DFT results

PBE0-D3(BJ)//ωB97X-D3(BJ) run on the gas-phase dissociative electron attachment e⁻ + MoCp2Cl → MoCp2⁻ + Cl (remark: not checked against measurements) finished: reaction threshold energy from thermochemistry at 0 K = 2.97 eV
PBEsol ΔSCF on HSE06 geometries run on SiO2 on Si3N4 (model 2), N atom (bonded to 3 Si at 1.72 to 1.74 Å; 0.4 Å into the amorphous SiO2 from the interface) in a stack (remark: atoms' shifts narrowly missed their lab check; one small model of the interface; includes this model's interface dipole) finished: N 1s core-level shift with respect to the mean binding energy in the a-Si₃N₄ interior = 0.34 eV, initial-state N 1s core-level shift with respect to the average line position inside the a-Si₃N₄ = -0.02 eV, N 1s binding-energy shift due to final-state effects (reference: average line inside the amorphous Si₃N₄ film) = 0.36 eV
HSE06-D3//r2SCAN+rVV10 run on Si(OEt)4 adsorbed on bare amorphous InGaZnO4, 0.86 intact molecules per nm² (remark: not checked against measurements; one small patch, and a learned potential made the glass; at best metastable, as a reacted form is lower in r2SCAN+rVV10) finished: binding energy to the surface (negative if bound) = -2.45 eV
r2SCAN+rVV10 run on Mo_5 adsorbed on Cl-covered α-cristobalite SiO₂(101) (4.9 Cl/nm²), lowest-energy isomer identified, without surface reaction (remark: this method missed its lab check; rests on an intact structure that is metastable against reacting with the surface) finished: E_b = [n E_adatom/slab − E_cluster/slab − (n − 1) E_slab]/n = 2.26 eV, single-atom removal energy, referenced to an isolated adatom on the surface = 2.74 eV, excess energy per atom relative to the bulk metal = 3.49 eV, per-atom atomisation energy of the adsorbed cluster into gas-phase atoms, leaving the clean slab = 2.50 eV, reaction energy for dissociation into adsorbed fragments of 3 and 2 atoms = 4.53 eV
RPBE//rev-vdW-DF2 run on reaction Ti(CH3CH(CH3)O)* → Ti(CH3C(CH3)O)* + H* on N/Ti-terminated TiN(100) (remark: this method puts whole depositions too far uphill) finished: reaction energy E_rxn, non-interacting separate adsorbates = 0.89 eV
binary-encounter-Bethe (BEB) theory on Hartree-Fock orbitals with an ωB97M-V threshold run on gaseous Sc(OH), name: hydroxoscandium (remark: not checked against measurements; its ionization threshold is unsure; Hartree-Fock's electronic state may differ from DFT's; spin-contaminated) finished: total cross section for ionization by electron impact at 8 eV = 1.26 Å², total cross section for ionization by electron impact at 10 eV = 2.42 Å², total cross section for ionization by electron impact at 12 eV = 3.28 Å², total cross section for ionization by electron impact at 15 eV = 4.27 Å², total cross section for ionization by electron impact at 20 eV = 5.51 Å², total cross section for ionization by electron impact at 30 eV = 6.74 Å²
PBE0-D3(BJ)//ωB97X-D3(BJ) run on gas-phase DEA pathway from GeH₂(GeH₃) to the fragment anion GeH₃⁻ and its neutral counterpart GeH₂ (remark: not checked against measurements) finished: reaction threshold energy from thermochemistry at 0 K = 0.45 eV
r2SCAN+rVV10 on rescaled rev-vdW-DF2 geometries run on one P atom filling a single Ti vacancy 0.8 Å beneath the Si/Ti-terminated (210) facet of TiSi, axes b < c < a, P relaxes off the site (remark: the same calculation in rev-vdW-DF2 missed its lab check on pure metals) finished: ΔE_sub (P from PH₃(g) − 3/2 H₂(g), Ti to Ti(s)) = 2.63 eV, E_segr from a like site at 5.1 Å depth to this site (negative if exothermic) = -1.09 eV
ωB97M-V//ωB97X-D3(BJ) run on gas-phase dissociation GeEt⁺ → Ge + C2H5⁺ (remark: not checked against measurements; an atom's spin-orbit lowering may be too small) finished: ΔE_diss(0 K) = 3.67 eV
ωB97X-D3(BJ) run on gaseous PBr, name: phosphorus monobromide finished: zero-point energy = 0.028 eV, harmonic wavenumber (ω_e) = 456 cm-1
r2SCAN molecular dynamics run on restructured a-Si₃N₄ with NH₂ and NH, one impact of a neutral 15 eV Ar atom, incident along the normal, aimed at a point 0.1 Å from the middle of the widest gap between the top atoms, on a line that passes 1.87 Å from H 2.1 Å below the top and 0.54 Å from N 3.1 Å below the top, slab at 0 K, depths below the host's highest atom, negative above it (remark: the total energy wasn't well conserved; one trajectory, not a mean; a learned potential made the glass) finished: ΔPE at 63.9 fs = 10.36 eV, ΔPE at 91.5 fs = 9.06 eV, ΔPE at 172.5 fs = 5.43 eV, ΔPE at 222 fs = 4.28 eV, ΔPE at 272.6 fs = 3.46 eV, ΔPE at 337.5 fs = 2.70 eV
LAK + Landauer transport run on interstitial H at the Σ9 (221)[1-10] symmetric tilt grain boundary in fluorite CoSi2, areal solute density 0.79 atoms/nm² (remark: the same calculation in r2SCAN missed its lab check on pure metals' clean boundaries; may not be converged) finished: Δγ_GB (specific resistance change from the clean GB) = 0.020 fΩ m², specific resistance = 2.07 fΩ m², mean electron reflectance = 62.6 %, areal Landauer conductance = 0.3018 ×10¹⁵ S/m²
scalar-relativistic ωB97M-V run on isolated neutral Al–Sb atom pair, lowest state found, referenced to the free atoms (remark: not checked against measurements; the basis may hold a barely bound electron too tightly) finished: potential energy of interaction with the atoms 0.4 Å apart = 2351.7 eV
r2SCAN+rVV10 run on germanium-doped, cation-deficient GaN, hexagonal BN-like polymorph with planarity enforced, 18.8% dopant and 6.25% compensating vacancies on cation sites, cell and ions relaxed to zero stress, single Ga₃₆Ge₉N₄₈ SQS cell (remark: not checked against measurements) finished: a-axis lattice constant = 3.280 Å, lattice parameter c = 4.696 Å
CCSD(T)//ωB97X-D3(BJ) run on gas-phase silylation reaction Ga(C₂H₅)₃ + SiH₄ → Ga(C₂H₅)₂(SiH₃) + C₂H₆ (remark: not checked against measurements) finished: enthalpy of reaction at 298 K = -27.9 kJ mol⁻¹
LC-ωPBE-D3(BJ)/SMD//B3LYP-D4 run on the aqueous cleavage of the Si-H bond of Si(SiH3)(PH2)(OH)-H (a cluster model of silicon with phosphorus) by HF2⁻, 3 further explicit waters, etchant at 1 mol/L, associative path (remark: this method missed its lab check; the change with temperature is unreliable) finished: log10 of the per-bond transition state theory rate in s⁻¹ at 80 °C in 1 M etchant = 1.8
PBE0-D3(BJ) run on gas-phase reaction Zn(SiMe3)2 → Zn(SiMe3) + SiMe3 finished: interatomic distance from zinc to the silicon atom of the leaving ligand in the reactant = 2.398 Å, total Wiberg-Mayer bond index to the leaving ligand = 0.54, inverse compliance constant of the breaking bond = 119 N/m, atoms-in-molecules (AIM) charge on the leaving ligand in the reactant = -0.11 e, D_e to unrelaxed fragments = 260 kJ mol⁻¹
ωB97M-V//ωB97X-D3(BJ) run on gas-phase dissociative electron attachment e⁻ + Ru(acac) → Ru⁻ + acac, acac: acetylacetonato (remark: not checked against measurements; a ground state's spin is unsure; an atom's spin-orbit lowering may be too small) finished: reaction threshold energy from thermochemistry at 0 K = 2.52 eV
DD-PBE0 on r2SCAN geometries run on added Mg atom in a-Si₃N₄, net charge 0, mean of the cells (remark: not checked against measurements; a learned potential made the glass; the guest binds to a flaw of the glass in some cells) finished: overall barrier to travel 10 Å from the most stable position = 3.74 eV
r2SCAN+rVV10//rev-vdW-DF2 run on cyclo[CH(SiI)CHCHCHCH](ads) → Cp(ads) + SiI(ads) on the mixed Ru/Si-terminated (110) surface of CsCl-structured RuSi (remark: the same calculation in rev-vdW-DF2 missed its lab check) finished: intrinsic activation energy of the surface step, from the adsorbed reactant = 0.76 eV
r2SCAN+rVV10 run on polar orthorhombic (Pca21) HfO2 with Ce on 6.25% of the cation sites, (001) film at +1% biaxial strain, one quasi-random Hf30Ce2O64 cell, single domain, axis 1 the long one and 3 along the polarization as counted from fluorite finished: frozen-ion piezoelectric stress coefficient e33 = 0.60 C m⁻², piezoelectric tensor component e33, internal-displacement contribution = -2.39 C m⁻², clamped-ion elastic modulus C33 = 435 GPa
rev-vdW-DF2 run on the reaction CH3NCCH2* → CH3NC* + CH2* on Si-terminated MnP-type RhSi(011) (axes b < a < c) finished: carbon–carbon distance in the transition structure (bond being broken) = 2.01 Å, imaginary frequency of the transition state (magnitude, rigid slab) = 342 cm-1, total net Bader charge of the adsorbed species in the TS geometry = -1.26 e, ZPE difference between transition state and initial state = -0.08 eV
r2SCAN meta-GGA run on amorphous In-Ga-Zn oxide (In:Ga:Zn = 2:1:3), O atom (bonded to 3 In and 2 Zn at 2.09 to 2.44 Å), defect-free, quenched sample 1 (remark: such values missed their lab check; a learned potential made the glass; the sign means little, as η is near 1) finished: C_Q (e²qQ/h) of ¹⁷O = 0.80 MHz, asymmetry parameter η of the electric field gradient tensor = 0.94
r2SCAN+rVV10 run on RP-phase Sr₂TiO₄ co-doped with 1 La and 1 Na at the Sr site per 4 f.u., lowest arrangement found, stress-free, space group Cm, the ideal Ruddlesden-Popper cell's axes a ≤ b (remark: this method missed its lab check; the cell is polar, so this may be a frozen ferroelectric's response) finished: frequency of the soft mode polarized along a = 41 cm-1, b-axis soft-mode frequency = 48 cm-1, soft-mode frequency along the c axis = 221 cm-1, proportion of the ionic dielectric response along a arising from the soft phonon = 0.38, fraction of the b-axis ionic permittivity due to the soft mode = 0.29, relative contribution of the soft mode to the lattice dielectric constant along c = 0.12